At the GGA-PBEsol level, a neutral vacancy on the Al sublattice (13-fold site) in rhombohedral LaIr2CoAl4 in R-3m, no. 166 (32-atom supercell) shows an average DOS within approximately ±0.4 eV of the Fermi level of 0.534 states/eV per atom.
According to LDA, orthorhombic Ru2PtAl3 in Cmmm, no. 65 (remark: doubtful: it includes the strain energy of another functional's geometry) has a heat of formation of -0.88 eV per atom.
At the MACE-MPA-0 (machine-learned potential) level, Zr2MnRh in P4/mmm shows an atomic volume of 16.9 Å³/atom.
At the EAM (force field) level, the (110) surface of NiAu2 in I4/mmm (4.0 Å film) shows a surface energy per unit area of 1.21 J/m².
According to SevenNet-l3i5 (machine-learned potential), neutral interstitial Cs in trigonal CsHgAlF6 in P312, no. 149 (27-atom host supercell, chemical potentials taken from the elemental phases) has a formation enthalpy of -2.44 eV.
At the GGA-PBEsol level, the (100) face of tetragonal BaFeRhP2 in I-4m2, no. 119 (7.7 Å slab) shows an average DOS within approximately ±0.2 eV of the Fermi level of 0.677 states/eV per atom, a spin polarization around the Fermi energy of -22.46 % and a largest single-site spin moment (m_max) of 1.361 Bohr magnetons.
According to GGA-PBEsol, the (010) surface of La3Mn2N5 in Immm (3.7 Å film) (remark: not the ground state) has an E_vac − E_F of 2.76 eV.
According to r²SCAN, monoclinic CaH4SeO6 in C2/c, no. 15 has a strong-absorption onset (α = 10 μm⁻¹) of 5.815 eV, a R at 589 nm of 6.279 %, a refractive index at a wavelength of 589 nm of 1.669, an extinction coefficient k at 589 nm of 0.000, a refractive index at a wavelength of 193 nm of 1.976 and an extinction coefficient k at 193 nm of 0.306.
At the TASK level, the (110) face of cubic MgNbRuAl in F-43m, no. 216 (13.3 Å slab) shows an E_vac − E_F of 3.86 eV.
At the MACE-MPA-0 (machine-learned potential) level, BaSbO3 in C2/m shows an atomic volume of 16.0 Å³/atom.
At the BEEF-vdW level, a thin film exposing the (100) face of SrAuBi2 (~7 Å thick, indexed on the ordered crystal's axes, outermost Sr replaced by Ca) shows an E_vac − E_F of 3.90 eV.
According to rVV10, monoclinic tungsten diarsenide (WAs2) in C2/m, no. 12 has an average DOS within approximately ±0.4 eV of the Fermi level of 0.412 states/eV per atom.